Simulation summary

crystal & case & functional & remark & result \\
\hline
CH₂ adsorbed on the Si-terminated CoSi₂(111) surface pre-covered by 5.4 Cl nm⁻² & supercell area of 1.12 nm² & rev-vdW-DF2 & the surface itself rearranges; the layer rearranges into a lower form than its reference & nearest surface Si distance from adsorbate C 1.81 Å; nearest surface Co distance from adsorbate C 2.11 Å; longest C-H bond length in the adsorbate 1.10 Å \\
HCN adsorbed on Si-terminated tetragonal MoSi2(112) precovered with 16.9 Si per nm² & 1.24 nm² cell & rev-vdW-DF2 & the surface itself rearranges; the layer rearranges into a lower form than its reference; the layer has a lower arrangement that the search missed & nearest surface Si distance from adsorbate C 1.95 Å; nearest surface Si distance from adsorbate N 1.76 Å; C–H bond distance in the adsorbate 1.11 Å; C–N bond distance in the adsorbate 1.28 Å \\
cyclo[C(CH2CH3)CH2CH2CH2CH2] adsorbed on Si-terminated NiSi2(111) & - & rev-vdW-DF2 & - & nearest surface Si distance from adsorbate C 1.96 Å; maximum C-C bond length within the adsorbate 1.56 Å \\
Si-terminated C49-TiSi₂(021) slab (cell edges a < c < b) with adsorbed CH₂CHCHC & - & rev-vdW-DF2 & - & nearest surface Si distance from adsorbate C 1.85 Å; nearest surface Ti distance from adsorbate C 2.17 Å; maximum C-C bond length within the adsorbate 1.54 Å; C–H bond distance in the adsorbate 1.10 Å \\
CH₃CH(CH₂)NC(CH₂)N adsorbed on the Ni/Si-terminated NiSi(111) surface & - & rev-vdW-DF2 & - & nearest surface Si distance from adsorbate C 1.94 Å; nearest surface Si distance from adsorbate N 1.74 Å; nearest surface Ni distance from adsorbate N 1.94 Å; maximum C-C bond length within the adsorbate 1.55 Å; longest C-N bond length in the adsorbate 1.47 Å \\
SiHCH₂CHCH₂(ads) on PtSi(011) (b < a < c setting) with outermost Si layer & - & rev-vdW-DF2 & - & nearest surface Si distance from adsorbate C 1.93 Å; nearest-neighbour distance from adsorbate Si to surface Si 2.46 Å; nearest surface Pt distance from adsorbate Si 2.48 Å; maximum C-C bond length within the adsorbate 1.55 Å; C–Si bond distance in the adsorbate 1.94 Å; Si–H bond distance in the adsorbate 1.50 Å \\
CoSi(100) slab, Co/Si-terminated, with adsorbed atomic C & - & rev-vdW-DF2 & the surface itself rearranges & nearest surface Si distance from adsorbate C 1.81 Å; nearest surface Co distance from adsorbate C 1.97 Å \\